Simulation summary

Within transition-state theory on HSE06-D3(BJ)//r2SCAN+rVV10, the reaction H2(g) + Br* → H* + HBr(g) (exchange with a surface group; the two bonds swap partners) at a surface Si atom on Br-covered Si(111) (1.15 nm² cell) (remark: not checked against measurements; a higher saddle may lie on the way) is found to have a log rate (base 10, s⁻¹ per free site) with the gas at 1 Torr as the initial state, at 400 °C of -12.9, a log rate (base 10, s⁻¹ per free site) with the gas at 1 Torr as the initial state, at 600 °C of -9.0, a log rate (base 10, s⁻¹ per free site) with the gas at 1 Torr as the initial state, at 800 °C of -6.6 and a log rate (base 10, s⁻¹ per free site) with the gas at 1 Torr as the initial state, at 1000 °C of -4.9.
The etch step (*GeF)(*Si)2SiF + HF(g) → (*GeF)(*Si)SiF2 + *SiH (HF breaking the Si-Si back bond) on dimerized Si0.5Ge0.5(100)-(2×1) with all dimer atoms singly capped by fluorine (at the Si that starts bonded to F at 1.60, Si at 2.35, Si at 2.36 and Ge at 2.47 Å, whose 2.36 Å bond breaks, 1.22 nm² cell) was studied in transition-state theory on HSE06-D3(BJ)//r2SCAN+rVV10 (remark: r2SCAN+rVV10 missed its lab check on barriers; one random arrangement of the alloy), where its log10 of the rate of passage through the TS in s⁻¹ per free site from the gas-phase reactant at 1 Torr and 25 °C equals -17.6, its log10 of the rate of passage through the TS in s⁻¹ per free site from the gas-phase reactant at 1 Torr and 250 °C equals -8.7, its log10 of the rate of passage through the TS in s⁻¹ per free site from the gas-phase reactant at 1 Torr and 600 °C equals -3.9, its log₁₀[k(25 °C)/s⁻¹] for reaction from the adsorbed complex equals -15.1, its log₁₀[k(250 °C)/s⁻¹] for reaction from the adsorbed complex equals -3.1 and its log₁₀[k(600 °C)/s⁻¹] for reaction from the adsorbed complex equals 3.3.